Simulation summary

## an interstitial N2 molecule in amorphous Ga-Zn oxide (Ga:Zn = 1:5), Fermi level at the conduction band minimum, against N2 gas
hybrid DFT (HSE06) results
remark: a learned potential made the glass; not checked against measurements; without dispersion
standard deviation of the defect formation energy over void-adjacent sites (q = 0): 0.43 eV

## interstitial H2 molecule in a-InGaZnO of composition In:Ga:Zn = 3:1:2, EF at the CBM, relative to H2 gas
HSE06 (relaxed in HSE06) results
remark: a learned potential made the glass; not checked against measurements
intact-H2 formation energy standard deviation (over sites next to voids, defect charge 0): 0.17 eV

## an interstitial H2 molecule in amorphous In-Ga-Zn oxide (In:Ga:Zn = 1:3:2), Fermi level at the conduction band minimum, against H2 gas
HISS results
remark: a learned potential made the glass; not checked against measurements
intact-H2 formation energy standard deviation (over sites next to voids, defect charge 0): 0.09 eV

## one added water molecule (whole or as two hydroxyls) in amorphous InGaZnO4, Fermi level at the conduction band minimum, against water vapour
DD-PBE0 results
remark: a learned potential made the glass; not checked against measurements, and a related check on crystals missed; without dispersion
standard deviation over sites beside voids of the formation energy (charge 0, as two hydroxyls): 0.32 eV
standard deviation over sites beside voids of the formation energy (charge 0, as a whole molecule): 0.23 eV

## molecule of N2 occupying an interstice in an amorphous oxide of In and Zn in the atomic ratio 1:5, EF at the CBM, relative to N2 gas
hybrid DFT (HSE06) results
remark: a learned potential made the glass; not checked against measurements; without dispersion
standard deviation of the defect formation energy over void-adjacent sites (q = 0): 0.44 eV

## one added water molecule (whole or as two hydroxyls) in amorphous In2O3, Fermi level at the conduction band minimum, against water vapour
HSE06 (relaxed in HSE06) results
remark: a learned potential made the glass; not checked against measurements, and a related check on crystals missed; without dispersion
standard deviation over sites beside voids of the formation energy (charge 0, as two hydroxyls): 0.30 eV
standard deviation over sites beside voids of the formation energy (charge 0, as a whole molecule): 0.27 eV

## interstitial O2 molecule in a-InGaZnO of composition In:Ga:Zn = 4:1:1, EF at the CBM, relative to O2 gas
DFT (r2SCAN) results
remark: a learned potential made the glass; not checked against measurements, and a related check on crystals missed; without dispersion
standard deviation of the defect formation energy over void-adjacent sites (q = 0): 0.28 eV
standard deviation of the defect formation energy over void-adjacent sites (q = -1): 0.31 eV
standard deviation of the defect formation energy over void-adjacent sites (q = -2): 0.27 eV

## interstitial N2 molecule in a-InGaZnO of composition In:Ga:Zn = 3:1:1, EF at the CBM, relative to N2 gas
DFT (r2SCAN) results
remark: a learned potential made the glass; not checked against measurements; without dispersion
standard deviation of the defect formation energy over void-adjacent sites (q = 0): 0.41 eV